DFT results

Crystal	Case	Method	Remark	Result
NHNH* → 2 NH* on Ir(100)	-	harmonic transition-state theory on optB88-vdW//rev-vdW-DF2	the same calculation in rev-vdW-DF2 missed its lab check on barriers	log10 of the rate constant of the forward reaction in s⁻¹ at 200 °C 8.8; log10 of the rate constant of the forward reaction in s⁻¹ at 300 °C 9.7; log10 of the rate constant of the forward reaction in s⁻¹ at 400 °C 10.2; log10 k_b (s⁻¹ per site, unit coverages) at 300 °C 3.7; log₁₀ of the surface reaction probability per collision from the gas phase at 300 °C 0.0
loss of one O atom from adsorbed MoOF4 to the Mo(110) surface, leaving MoF4* and O*, at an aluminum precoverage of 14.3 atoms per nm²	1.12 nm² cell	harmonic transition-state theory on r²SCAN+rVV10//rev-vdW-DF2	the same calculation in rev-vdW-DF2 missed its lab check on clean surfaces' barriers; an adsorbed state may be short-lived; it may split as it lands; the barrier may be far too high, as the path may not begin at the reactant's lowest pose; the barrier may be far too high, as the top wasn't joined to the reactant; no saddle, as the path falls straight to the products; may be too fast, as any rise to the separated fragments isn't counted	log10 of the rate constant of the forward reaction in s⁻¹ at 200 °C 6.5; log10 of the rate constant of the forward reaction in s⁻¹ at 300 °C 7.5; log10 of the rate constant of the forward reaction in s⁻¹ at 400 °C 8.1